* intermetallic Ti3NiAl6 [Amm2, no. 38]: MACE-MPA-0 (machine-learned potential) (remark: doubtful: the cell and its end members may not have kept one structure) energy of mixing from Ti2Al3 and Ni2Al3 in the I4/mmm structure 45.04 meV/atom
* TiNi3Al6 [Amm2]: MEAM (force field) (remark: doubtful: the cell and its end members may not have kept one structure) energy of mixing from Ti2Al3 and Ni2Al3 in the I4/mmm structure 11.49 meV/atom